DFT results

We ran r2SCAN+rVV10 on KBe6IBr12 (R-3) and found that its shear elastic modulus is 7 GPa and its Young's modulus is 17 GPa.
We ran r2SCAN+rVV10 on the (001) surface of GaGeSe4 (I-42m) and found that its surface energy per unit area is 0.1 J/m².
When hexagonal As2CuF2GaLa4 (P63/mmc) is calculated with DFT-r2SCAN, the surface energy of the most stable facet and termination is 0.56 J/m² and the work function of the most stable termination of the lowest-energy surface is 1.68 eV.
We ran the study of doping limits (r2SCAN, against HSE06's band edges) on cubic Al2Ga8Mg3P16Sn3 (P23) and found that its EF − EV at the p-type doping limit is 0.88 eV, its E_CBM − E_pin for n-type doping is 0.86 eV and its lower of the n-type and p-type doping limits is 0.86 eV.
When cubic Ba2HfO6Ta (Fm-3m) is calculated with DFT-r2SCAN, the bulk modulus B0 is 183 GPa.
We ran DFT-r2SCAN on the (101) surface of SmAu2Si2 (I4/mmm) and found that its surface energy per unit area is 1.2 J/m².
We ran DFT-r2SCAN on monoclinic Al16Gd12La4O47 (Pm) and found that its bulk modulus B0 is 194 GPa.
When orthorhombic N4Ti3Zr (Cmmm) is calculated with DFT-r2SCAN, the calculated density is 5.94 g/cc, the decomposition energy ΔEd (compound minus competing phases) is 52 meV atom⁻¹, the atomisation energy per atom is 6.75 eV/atom and the Fermi-level density of states is 0.39 per eV per atom.
We ran r2SCAN+U on rhombohedral Cu2MoO4 (R-3) and found that its formation energy per atom is -1.3 eV/atom.
When cubic Bi4S12Si3 (I-43d) is calculated with r2SCAN+rVV10, the volume per atom is 25 A^3/atom.
We ran DFT-r2SCAN on an Ag_i center in rhombohedral InMoO12P3 (R-3) and found that its volume change on inserting one Ag atom is 10.4 Å3 and its net cell magnetic moment change ΔM for one added Ag atom is 1 Bohr magnetons.
We ran DFT-HSE06 on tetragonal Al2BBe3Cu3Hg3Te12 (I-4) and found that its calculated energy band gap is 1.3 eV.
We ran r2SCAN+rVV10 on SnGe4Si3 (P-43m) and found that its net spin moment is 0.0 μB per atom.
When tetragonal PbO2 (lead dioxide) (I41/amd) is calculated with DFT-r2SCAN, the bulk modulus B0 is 112 GPa. Experimentally, PbO2 (P42/mnm) has a bulk modulus of 170 GPa.
When tetragonal AgBO2 (silver metaborate) (I-42d) is calculated with HSE06+D3, the calculated smallest valence-to-conduction band separation at the same k-point is 3.39 eV, the calculated band gap including spin-orbit coupling is 2.86 eV, the calculated density is 6.95 g/cc and the decomposition energy ΔEd (compound minus competing phases) is 120 meV atom⁻¹.
When monoclinic Ga2Te3 (gallium(III) telluride) (Cc) is calculated with a search for surface states (r2SCAN), the calculated energy range of the band gap covered by surface states is 0.19 eV, the calculated extension of filled surface states into the gap from the valence band edge is 0.00 eV and the calculated energy depth to which empty surface states extend into the bandgap is 0.19 eV.
When hexagonal Co3GaTa2 (P63/mmc) is calculated with DFT-PBEsol, the bulk modulus B0 is 248 GPa.
We ran DFT-r2SCAN on rhombohedral Cs3Cu3P2 (R-3m) and found that its formation energy per atom is -0.4 eV/atom.
We ran r2SCAN+U on tetragonal CuMnNiO4 (P4122) and found that its formation energy per atom is -1.4 eV/atom.
We ran a learned potential (on structures that it relaxed and DFT didn't) on cubic Li3VO4 (lithium orthovanadate) (P-43m) (ion: H, by: interstitial, directions: 3) and found that its energy barrier for interstitial hydrogen migration in three dimensions from a machine-learned interatomic potential is 0.30 eV.
When monoclinic MoNaO6ScSr (Pc) is calculated with DFT-HSE06, the calculated energy band gap is 3.2 eV.
We ran DFT-r2SCAN on GeSi11C12 (P31m) and found that its bulk modulus B0 is 225 GPa.
When rhombohedral AlO3V (R-3) is calculated with r2SCAN+U+rVV10, the shear elastic modulus is 116 GPa and the Young's modulus is 300 GPa.
We ran DFT-HSE06 on Be2Al5Si2As9 (C2) and found that its calculated smallest valence-to-conduction band separation at the same k-point is 1.14 eV, its calculated band gap including spin-orbit coupling is 1.04 eV, its calculated density is 3.86 g/cc and its decomposition energy ΔEd (compound minus competing phases) is 36 meV atom⁻¹.